Calculated properties

compound & space group & case & method & remark & result \\
\hline
Cu5AgPt2 & Cmmm & (010)-plane biaxial strain: +0.75% & PBEsol & - & energy relative to the unstrained structure 0.542 meV/atom; average of the two in-plane principal stresses (tension taken as positive) 1.136 GPa \\
TiHfN2 & P4/mmm & +3% (001) biaxial strain, out-of-plane dimension fixed & PET-OMat-S (machine-learned potential) & - & energy relative to the unstrained structure 36.07 meV/atom; average of the two in-plane principal stresses (tension taken as positive) 16.28 GPa \\
Ga2AlN3 & R3 & +2.4% biaxial strain in the (0001) plane, other dimensions held & PBE & - & energy relative to the unstrained structure 17.66 meV/atom; average of the two in-plane principal stresses (tension taken as positive) 9.809 GPa \\
cubic lanthanum(III) oxide & Ia-3 & (111)-plane biaxial strain: +2.4% & r2SCAN+D3(BJ) & - & energy relative to the unstrained structure 12.04 meV/atom; average of the two in-plane principal stresses (tension taken as positive) 4.282 GPa \\
Ti2CO2 & I-4m2 & (110)-plane biaxial strain: -2.4% & PBE+D3(BJ) & - & energy relative to the unstrained structure 4.978 meV/atom; average of the two in-plane principal stresses (tension taken as positive) -2.590 GPa \\
MgTl3 & P63/mmc & [11-20] axis strained uniaxially by -1.5% & LDA & - & energy relative to the unstrained structure 0.142 meV/atom; σ (uniaxial, tension positive) -0.193 GPa \\
beta-chromic phosphate & Cmcm & (001)-plane biaxial strain: +1.5% & MACE-MPA-0 (machine-learned potential) & not the ground state & energy relative to the unstrained structure 4.263 meV/atom; average of the two in-plane principal stresses (tension taken as positive) 4.138 GPa \\
epsilon-indium(II) selenide & - & (0001)-plane biaxial strain: -2.4% & LDA & - & energy relative to the unstrained structure 9.114 meV/atom; average of the two in-plane principal stresses (tension taken as positive) -2.231 GPa \\
HgCdTe2 & Pmc21 & [100] axis strained uniaxially by +2.4% & AM05 & - & energy relative to the unstrained structure 2.365 meV/atom; σ (uniaxial, tension positive) 0.893 GPa \\
Al2SeS & P-6m2 & +2.4% biaxial strain in the (0001) plane & CHGNet 0.3.0+D3(BJ) (machine-learned potential) & - & energy relative to the unstrained structure 6.522 meV/atom; average of the two in-plane principal stresses (tension taken as positive) 2.155 GPa \\
moganite (silicon dioxide) & - & [001] axis strained uniaxially by -1% & non-SCC DFTB (tight binding) & - & energy relative to the unstrained structure 0.187 meV/atom; σ (uniaxial, tension positive) -0.490 GPa \\
Y2C2IBr & - & two-dimensional (2D) nanosheet, uniaxial strain εyy = -3%, y in-plane and ⊥ shortest lattice vector & SevenNet-l3i5 (machine-learned potential) & - & energy relative to the unstrained structure 2.670 meV/atom; in-plane uniaxial stress (+ tensile, − compressive) -1.246 N/m \\
NiMgO2 & C2/m & (001)-plane biaxial strain: -0.75% & PET-OMat-S (machine-learned potential) & - & energy relative to the unstrained structure 1.094 meV/atom; average of the two in-plane principal stresses (tension taken as positive) -2.514 GPa \\
ZrHf4CN4 & Imm2 & (001)-plane biaxial strain: -2.4% & r2SCAN & doubtful & energy relative to the unstrained structure 25.82 meV/atom \\
6H-zinc(II) sulfide & - & (0001)-plane biaxial strain: +1.6% & PBEsol & - & energy relative to the unstrained structure 4.415 meV/atom; average of the two in-plane principal stresses (tension taken as positive) 2.418 GPa \\
orthorhombic barium titanium oxide & - & (001)-plane biaxial strain: +2.4% & MACE-MPA-0 (machine-learned potential) & - & energy relative to the unstrained structure 13.54 meV/atom; average of the two in-plane principal stresses (tension taken as positive) 6.337 GPa \\
Al2CS & R3m & +1% uniaxial strain along [1-100], other dimensions held & PBE & - & energy relative to the unstrained structure 0.871 meV/atom; σ (uniaxial, tension positive) 2.130 GPa \\
Sr2BaO3 & P-3m1 & under uniaxial strain of -3% in the [0001] direction, other dimensions fixed & PBEsol & - & energy relative to the unstrained structure 8.324 meV/atom; σ (uniaxial, tension positive) -4.673 GPa \\
Nb4AsP3 & C2 & -1% biaxial strain in the (001) plane & PET-OMat-S (machine-learned potential) & - & energy relative to the unstrained structure 4.232 meV/atom; average of the two in-plane principal stresses (tension taken as positive) -4.169 GPa \\
Cd2AsCl & P3m1 & +2% uniaxial strain along [0001], other dimensions held & PBEsol & - & energy relative to the unstrained structure 0.584 meV/atom; σ (uniaxial, tension positive) 0.587 GPa \\
β-trisilicon tetranitride & P63/m & (0001)-plane biaxial strain: -1.2% & MACE-MPA-0+D3(BJ) (machine-learned potential) & - & energy relative to the unstrained structure 5.172 meV/atom; average of the two in-plane principal stresses (tension taken as positive) -6.684 GPa \\
GaIn3Se4 & P3m1 & +2% (0001) biaxial strain, out-of-plane dimension fixed & PET-OMAD-S+D3(BJ) (machine-learned potential) & - & energy relative to the unstrained structure 6.115 meV/atom; average of the two in-plane principal stresses (tension taken as positive) 1.773 GPa \\
Ge7Si & P3m1 & (0001)-plane biaxial strain: -0.5% & Tersoff (force field) & - & energy relative to the unstrained structure 0.647 meV/atom; average of the two in-plane principal stresses (tension taken as positive) -0.948 GPa \\
GeSi5C5Sn & Pm & (001)-plane biaxial strain: +2% & PET-MAD-S 1.6 (machine-learned potential) & - & energy relative to the unstrained structure 11.11 meV/atom; average of the two in-plane principal stresses (tension taken as positive) 6.906 GPa \\